Computed values

DFT (PBEsol) gives TaHfW2 in Fm-3m a K0 of 227 GPa.